Calculated properties

| crystal | symmetry | system | theory | remark | result |
|---|---|---|---|---|---|
| Ag2Cu2YZn2 | Imm2 | - | PBEsol | - | mean density of states in a window of roughly ±0.4 eV centred on EF 0.420 states/eV per atom; arithmetic mean of the Voigt and Reuss shear moduli 31.60 GPa; isotropic Young's modulus in the Voigt–Reuss–Hill (VRH) scheme 86.43 GPa; highest Gamma-point phonon wavenumber of the calculated cell 245.5 1/cm; mixing energy relative to YCu4Zn2 and YAg4Zn2 in the I4/mmm structure 26.68 meV/atom; Voigt-Reuss-Hill Poisson ratio ν_VRH 0.368 |
| CoCuW | Imm2 | - | PBEsol | without LO-TO splitting | highest Γ-point phonon frequency 267 1/cm |
| ZnCdH2O2F2 | Pm | - | PBEsol | - | static dielectric constant 10.5 |
| Be2SnSiP4 | I-4 | - | PBEsol | - | volume 17.9 A^3/atom |
| Pd5AgSi | P4/mmm | - | HISS | - | mean density of states in a window of roughly ±0.2 eV centred on EF 0.245 states/eV per atom |
| SrRu2O6 | P-31m | - | LDA | - | volume 13.0 A^3/atom |
| Na2Tl2Se5S | Cm | - | PBEsol | - | enthalpy of formation -0.40 eV atom⁻¹ |
| Ca2IP | R3m | - | HSE06 | - | theoretical bandgap energy 2.51 eV |
| CoO2Pt delafossite | - | strained +3% in shear between [1-100] and [11-20] | PET-OMAD-S (machine-learned potential) | - | elastic strain energy 3.204 meV/atom; shear stress τ 3.339 GPa |
| HfNbV4 | F-43m | - | HSE06 | - | enthalpy of formation 0.01 eV atom⁻¹ |
| CsHgLiTe2 | I-4m2 | - | PBEsol | - | average electron effective mass 0.11 m₀ |
| GeInO7SiY | P1 | - | SevenNet-0+D3(BJ) (machine-learned potential) | - | enthalpy of formation -2.52 eV atom⁻¹ |